Calculated properties

Within r2SCAN meta-GGA, MnTlAs3S6 (space group P31c, trigonal) is found to have a square root of the per-axis mean-square displacement (MSD) of Tl at 0 K of 0.050 Å, a square root of the per-axis mean-square displacement (MSD) of Mn at 0 K of 0.054 Å, a square root of the per-axis mean-square displacement (MSD) of As at 0 K of 0.049 Å and a square root of the per-axis mean-square displacement (MSD) of S at 0 K of 0.059 Å.
Within r2SCAN meta-GGA, wurtz-kesterite ZnLi2GeSe4 is found to have a square root of the per-axis mean-square displacement (MSD) of Li at 0 K of 0.094 Å, a square root of the per-axis mean-square displacement (MSD) of Zn at 0 K of 0.050 Å, a square root of the per-axis mean-square displacement (MSD) of Ge at 0 K of 0.042 Å and a square root of the per-axis mean-square displacement (MSD) of Se at 0 K of 0.047 Å.
Within r2SCAN meta-GGA, Na3EuC3O9 (space group Ama2, orthorhombic) is found to have a square root of the per-axis mean-square displacement (MSD) of Na at 0 K of 0.068 Å, a square root of the per-axis mean-square displacement (MSD) of Eu at 0 K of 0.033 Å, a square root of the per-axis mean-square displacement (MSD) of C at 0 K of 0.054 Å and a square root of the per-axis mean-square displacement (MSD) of O at 0 K of 0.066 Å.
AlLaBa2S5 (space group Cmc2_1, orthorhombic) was studied in r2SCAN+rVV10, where its square root of the per-axis mean-square displacement (MSD) of Ba at 0 K equals 0.040 Å, its square root of the per-axis mean-square displacement (MSD) of La at 0 K equals 0.037 Å, its square root of the per-axis mean-square displacement (MSD) of Al at 0 K equals 0.054 Å and its square root of the per-axis mean-square displacement (MSD) of S at 0 K equals 0.055 Å.
Within r2SCAN+rVV10, Ag2In2Se3S (space group C2) is found to have a square root of the per-axis mean-square displacement (MSD) of Ag at 0 K of 0.058 Å, a square root of the per-axis mean-square displacement (MSD) of In at 0 K of 0.044 Å, a square root of the per-axis mean-square displacement (MSD) of Se at 0 K of 0.047 Å and a square root of the per-axis mean-square displacement (MSD) of S at 0 K of 0.056 Å.
Within r2SCAN+rVV10, Sn3SrS4 (space group Pm, monoclinic) is found to have a square root of the per-axis mean-square displacement (MSD) of Sr at 0 K of 0.045 Å, a square root of the per-axis mean-square displacement (MSD) of Sn at 0 K of 0.045 Å and a square root of the per-axis mean-square displacement (MSD) of S at 0 K of 0.056 Å.
HgCdS2 (space group P3m1) was studied in r2SCAN+rVV10, where its square root of the per-axis mean-square displacement (MSD) of Hg at 0 K equals 0.049 Å, its square root of the per-axis mean-square displacement (MSD) of Cd at 0 K equals 0.048 Å and its square root of the per-axis mean-square displacement (MSD) of S at 0 K equals 0.054 Å.
Within r2SCAN meta-GGA, RbScSe2O6 (space group P6_3mc, hexagonal) is found to have a square root of the per-axis mean-square displacement (MSD) of Rb at 0 K of 0.051 Å, a square root of the per-axis mean-square displacement (MSD) of Sc at 0 K of 0.044 Å, a square root of the per-axis mean-square displacement (MSD) of Se at 0 K of 0.040 Å and a square root of the per-axis mean-square displacement (MSD) of O at 0 K of 0.070 Å.
Within r2SCAN meta-GGA, Mn2CoSb (space group Imm2) is found to have a square root of the per-axis mean-square displacement (MSD) of Mn at 0 K of 0.046 Å, a square root of the per-axis mean-square displacement (MSD) of Co at 0 K of 0.054 Å and a square root of the per-axis mean-square displacement (MSD) of Sb at 0 K of 0.036 Å.
GaInMnO4 (space group Imma, orthorhombic) was studied in r2SCAN+U, where its square root of the per-axis mean-square displacement (MSD) of Mn at 0 K equals 0.043 Å, its square root of the per-axis mean-square displacement (MSD) of In at 0 K equals 0.033 Å, its square root of the per-axis mean-square displacement (MSD) of Ga at 0 K equals 0.036 Å and its square root of the per-axis mean-square displacement (MSD) of O at 0 K equals 0.054 Å.
RhLaP (space group I4_1md, tetragonal) was studied in r2SCAN meta-GGA, where its square root of the per-axis mean-square displacement (MSD) of La at 0 K equals 0.037 Å, its square root of the per-axis mean-square displacement (MSD) of Rh at 0 K equals 0.040 Å and its square root of the per-axis mean-square displacement (MSD) of P at 0 K equals 0.050 Å.
Within r2SCAN meta-GGA, CuGe2P3 (space group Imm2, orthorhombic) is found to have a square root of the per-axis mean-square displacement (MSD) of Cu at 0 K of 0.045 Å, a square root of the per-axis mean-square displacement (MSD) of Ge at 0 K of 0.040 Å and a square root of the per-axis mean-square displacement (MSD) of P at 0 K of 0.047 Å.